HSE06 hybrid DFT predicts that Lu_{Hf} in m-hafnium dioxide (charge 0, spin 1/2, about C1 symmetry, nucleus: Lu with 7 O at 2.14 to 2.33 Å, part of the defect, 2.25 Å from the atom with the most spin) (remark: a lower, rearranged state exists; the isotropic part lacks core polarization) has an isotropic ¹⁷⁵Lu hyperfine coupling a of -32.7 MHz and an anisotropic ¹⁷⁵Lu hyperfine constant b (A∥ = a + 2b) of -1.04 MHz.